Simulation summary

zincite (zinc(II) oxide), vacancy on the Zn sublattice, charge 0, spin 1, about Cs symmetry, nucleus: O with 3 Zn at 2.00 to 2.01 Å, with the most spin, mean of 2 alike by DFT-HSE06 => isotropic hyperfine parameter a for ¹⁷O -27.3 MHz, ¹⁷O dipolar hyperfine coupling T (A∥ = a_iso + 2T) -62.1 MHz, nuclear quadrupole coupling constant of ¹⁷O -13.0 MHz, η 0.01, ∫(ρ↑ − ρ↓) dV over the atom's Voronoi cell 0.848 electrons, net s-electron spin within the atom's projector augmented-wave sphere 0.013 electrons
HfO2 [Pca21], F on O's site, charge 0, spin 1/2, on the O site with 3 Hf at a mean 2.10 Å, about C1 symmetry, nucleus: O with 3 Hf at 2.03 to 2.17 Å, 2.17 Å from the atom with the most spin by DFT-HSE06 (remark: this charge is never the stable one; the electron may be partly the host's own) => isotropic hyperfine parameter a for ¹⁷O -13.7 MHz, ¹⁷O dipolar hyperfine coupling T (A∥ = a_iso + 2T) -5.43 MHz, nuclear quadrupole coupling constant of ¹⁷O 2.00 MHz, η 0.39, ∫(ρ↑ − ρ↓) dV over the atom's Voronoi cell 0.071 electrons, net s-electron spin within the atom's projector augmented-wave sphere 0.002 electrons
α-quartz SiO2 [P3221], Zr on Si's site next to a vacancy of O, charge +1, spin 1/2, about C1 symmetry, nucleus: O with 2 Si at 1.60 to 1.61 Å, 3.83 Å from the atom with the most spin by DFT-HSE06 (remark: this charge is never the stable one) => isotropic hyperfine parameter a for ¹⁷O -2.96 MHz, ¹⁷O dipolar hyperfine coupling T (A∥ = a_iso + 2T) -0.69 MHz, nuclear quadrupole coupling constant of ¹⁷O -5.34 MHz, η 0.18, ∫(ρ↑ − ρ↓) dV over the atom's Voronoi cell 0.004 electrons, p contribution to the site's PAW-sphere spin magnetisation 0.003 electrons
IGZO [P2/m], Cr atom occupying a Ga lattice site, Ga and Zn ordered in rows, charge +2, spin 1/2, about Cs symmetry, nucleus: O with 1 Cr at 1.76 Å, 1 Ga at 2.02 Å and 1 Zn at 2.12 Å, 1.76 Å from the atom with the most spin, mean of 2 alike by r2SCAN on HSE06 geometries (remark: in a test radical the isotropic part was over 25% off the all-electron value) => isotropic hyperfine parameter a for ¹⁷O -5.24 MHz, ¹⁷O dipolar hyperfine coupling T (A∥ = a_iso + 2T) -10.6 MHz
monoclinic zirconium dioxide, Ti atom occupying a Zr lattice site, charge +2, spin 1, about C1 symmetry, nucleus: O with 1 Ti at 2.17 Å, 2 Zr at 2.19 to 2.20 Å and 3 O at 2.38 to 2.48 Å, 2.47 Å from the atom with the most spin by DD-PBE0 on HSE06 geometries (remark: a lower, rearranged state exists) => isotropic hyperfine parameter a for ¹⁷O -22.5 MHz, ¹⁷O dipolar hyperfine coupling T (A∥ = a_iso + 2T) -54.8 MHz, nuclear quadrupole coupling constant of ¹⁷O -12.2 MHz, ∫(ρ↑ − ρ↓) dV over the atom's Voronoi cell 0.726 electrons
alpha-Al2O3 [R-3c], C on O's site next to a vacancy of O, charge -1, spin 1/2, about C1 symmetry, nucleus: O with 4 Al at 1.86 to 1.97 Å, 1.86 Å from the atom with the most spin by r2SCAN on HSE06 geometries (remark: in a test radical the isotropic part was over 25% off the all-electron value) => isotropic hyperfine parameter a for ¹⁷O -22.1 MHz, ¹⁷O dipolar hyperfine coupling T (A∥ = a_iso + 2T) -3.84 MHz
tetragonal rutile stannic oxide, defect pair of a N atom occupying an O lattice site and a vacancy on the O sublattice, charge +2, spin 1/2, about C2v symmetry, nucleus: O with 3 Sn at 2.04 to 2.11 Å, 2.85 Å from the atom with the most spin, mean of 4 alike by DD-PBE0 on HSE06 geometries => isotropic hyperfine parameter a for ¹⁷O -1.57 MHz, ¹⁷O dipolar hyperfine coupling T (A∥ = a_iso + 2T) -3.38 MHz, nuclear quadrupole coupling constant of ¹⁷O 6.52 MHz, ∫(ρ↑ − ρ↓) dV over the atom's Voronoi cell 0.015 electrons
hexagonal lanthana [P-3m1], defect pair of the H interstitial and an O interstitial, charge 0, spin 1/2, about Cs symmetry, nucleus: O with 1 H at 1.47 Å and 4 La at 2.30 to 3.02 Å, part of the defect, 2.02 Å from the atom with the most spin by PBEsol on HSE06 geometries (remark: this charge is never the stable one) => isotropic hyperfine parameter a for ¹⁷O -80.5 MHz, ¹⁷O dipolar hyperfine coupling T (A∥ = a_iso + 2T) -64.4 MHz, nuclear quadrupole coupling constant of ¹⁷O -6.27 MHz, ∫(ρ↑ − ρ↓) dV over the atom's Voronoi cell 0.396 electrons
HfZrO4 [Pc], La on Zr's site, polar orthorhombic phase, Hf and Zr in alternate (001) planes, charge 0, spin 1/2, about C1 symmetry, nucleus: O with 1 O at 2.08 Å, 2 Hf at 2.19 to 2.34 Å and 2 Zr at 2.21 to 2.27 Å, 2.08 Å from the atom with the most spin by r2SCAN on HSE06 geometries (remark: a lower, rearranged state exists; in a test radical the isotropic part was over 25% off the all-electron value) => isotropic hyperfine parameter a for ¹⁷O -87.4 MHz, ¹⁷O dipolar hyperfine coupling T (A∥ = a_iso + 2T) -62.5 MHz
cubic indium(III) oxide, defect pair of a Sn atom occupying an In lattice site and a vacancy on the In sublattice, charge -1, spin 1/2, on the In site with 6 O at a mean 2.18 Å and the In site with 6 O at a mean 2.19 Å, about C1 symmetry, nucleus: O with 4 In at 2.17 to 2.26 Å, 2.73 Å from the atom with the most spin by PBEsol on HSE06 geometries (remark: this charge is never the stable one) => isotropic hyperfine parameter a for ¹⁷O -0.30 MHz, ¹⁷O dipolar hyperfine coupling T (A∥ = a_iso + 2T) -10.0 MHz, nuclear quadrupole coupling constant of ¹⁷O 1.70 MHz, ∫(ρ↑ − ρ↓) dV over the atom's Voronoi cell 0.060 electrons
anatase titania, Cu atom occupying a Ti lattice site, charge -1, spin 1, about D2d symmetry, nucleus: O with 2 Ti at 1.90 to 1.91 Å and 1 Cu at 1.99 Å, 1.99 Å from the atom with the most spin, mean of 2 alike by DD-PBE0 on HSE06 geometries => isotropic hyperfine parameter a for ¹⁷O -23.9 MHz, ¹⁷O dipolar hyperfine coupling T (A∥ = a_iso + 2T) -14.8 MHz, nuclear quadrupole coupling constant of ¹⁷O 3.25 MHz, ∫(ρ↑ − ρ↓) dV over the atom's Voronoi cell 0.177 electrons
hafnium orthosilicate [I4_1/amd], vacancy on the O sublattice, charge +1, spin 1/2, about Cs symmetry, nucleus: O with 1 Si at 1.63 Å and 2 Hf at 2.14 to 2.22 Å, 3.47 Å from the atom with the most spin, mean of 2 alike by DFT-HSE06 (remark: this charge is never the stable one) => isotropic hyperfine parameter a for ¹⁷O -6.07 MHz, ¹⁷O dipolar hyperfine coupling T (A∥ = a_iso + 2T) -2.56 MHz, nuclear quadrupole coupling constant of ¹⁷O -2.49 MHz, η 0.79, ∫(ρ↑ − ρ↓) dV over the atom's Voronoi cell 0.026 electrons, net s-electron spin within the atom's projector augmented-wave sphere 0.001 electrons
rock-salt magnesia, C atom occupying an O lattice site, charge +3, spin 1/2, about Cs symmetry, nucleus: O with 1 C at 1.43 Å and 5 Mg at 2.11 to 2.41 Å, 1.43 Å from the atom with the most spin, mean of 2 alike by PBEsol on HSE06 geometries (remark: this charge is never the stable one) => isotropic hyperfine parameter a for ¹⁷O -6.27 MHz, ¹⁷O dipolar hyperfine coupling T (A∥ = a_iso + 2T) -17.7 MHz, nuclear quadrupole coupling constant of ¹⁷O -7.75 MHz, ∫(ρ↑ − ρ↓) dV over the atom's Voronoi cell 0.104 electrons
cubic yttria, N atom occupying an O lattice site, charge +2, spin 1/2, about C1 symmetry, nucleus: O with 1 N at 1.38 Å and 3 Y at 2.27 to 2.57 Å, 1.38 Å from the atom with the most spin by r2SCAN on HSE06 geometries (remark: in a test radical the isotropic part was over 25% off the all-electron value) => isotropic hyperfine parameter a for ¹⁷O -40.0 MHz, ¹⁷O dipolar hyperfine coupling T (A∥ = a_iso + 2T) -41.4 MHz
β-gallium(III) oxide, defect pair of a F atom occupying an O lattice site and a vacancy on the Ga sublattice, charge 0, spin 1, on the Ga site with 4 O at a mean 1.84 Å and the O site with 3 Ga at a mean 1.91 Å, about C1 symmetry, nucleus: O with 3 Ga at 1.87 to 2.01 Å, 3.18 Å from the atom with the most spin by r2SCAN on HSE06 geometries (remark: in a test radical the isotropic part was over 25% off the all-electron value) => isotropic hyperfine parameter a for ¹⁷O -38.4 MHz, ¹⁷O dipolar hyperfine coupling T (A∥ = a_iso + 2T) -38.6 MHz
diamond cubic silicon [Fd-3m], defect pair of a S substitutional and the O interstitial, charge +1, spin 1/2, about C1 symmetry, nucleus: O with 2 Si at 1.60 to 1.64 Å, part of the defect, 3.88 Å from the atom with the most spin by r2SCAN on HSE06 geometries (remark: in a test radical the isotropic part was over 25% off the all-electron value) => isotropic hyperfine parameter a for ¹⁷O -0.39 MHz, ¹⁷O dipolar hyperfine coupling T (A∥ = a_iso + 2T) -0.55 MHz
disilicon dinitride oxide [Cmc2_1], vacancy on the O sublattice, charge -1, spin 1/2, about C1 symmetry, nucleus: O with 2 Si at 1.63 Å, 3.64 Å from the atom with the most spin by r2SCAN on HSE06 geometries (remark: in a test radical the isotropic part was over 25% off the all-electron value) => isotropic hyperfine parameter a for ¹⁷O -9.88 MHz, ¹⁷O dipolar hyperfine coupling T (A∥ = a_iso + 2T) -3.89 MHz